r2SCAN+rVV10 predicts that Hg3ZrTe2Br6 (P21/c) has a computed Kane energy parameter of the lowest vertical band-to-band transition of 0.00 eV.

DFT (r2SCAN) predicts that gamma′-GaSe (R-3m) (gap: HSE06, wavelength: 589, thickness: 500) has a computed Kane energy parameter of the lowest vertical band-to-band transition of 2.65 eV.

r2SCAN+rVV10 predicts that Sr4SiAs4 (I-42m) has a computed Kane energy parameter of the lowest vertical band-to-band transition of 0.84 eV and a computed absorption onset relative to the band gap of 0.21 eV.

DFT (r2SCAN) predicts that SbOBr (P21/m) has a computed Kane energy parameter of the lowest vertical band-to-band transition of 3.56 eV.

DFT (r2SCAN) gives Sn4Hg6Na3F23 (P1) (gap: G0W0, wavelength: 589, thickness: 500) a computed Kane energy parameter of the lowest vertical band-to-band transition of 1.83 eV.

r2SCAN+rVV10 predicts that SbTeI (Pnma) has a computed Kane energy parameter of the lowest vertical band-to-band transition of 0.46 eV.

DFT (r2SCAN) gives BaGa2As2 (P21/c) a computed Kane energy parameter of the lowest vertical band-to-band transition of 0.24 eV.

DFT (r2SCAN) predicts that ZnSn4O8B2 (P-4) has a computed Kane energy parameter of the lowest vertical band-to-band transition of 0.25 eV.

r2SCAN+rVV10 predicts that LiSrP (Pnma) (gap: HSE06, wavelength: 589, thickness: 500) has a computed Kane energy parameter of the lowest vertical band-to-band transition of 0.00 eV.

DFT (r2SCAN) gives Ga2SrAsH2 (P1) a computed Kane energy parameter of the lowest vertical band-to-band transition of 6.04 eV and a computed absorption onset relative to the band gap of 0.05 eV.

r2SCAN+rVV10 predicts that Cd2CSe2Br4 (P2/m) has a computed Kane energy parameter of the lowest vertical band-to-band transition of 0.00 eV.

DFT (r2SCAN) predicts that B3AsSe6 (Pa-3) (gap: HSE06, wavelength: 405, thickness: 500) has a computed Kane energy parameter of the lowest vertical band-to-band transition of 0.00 eV.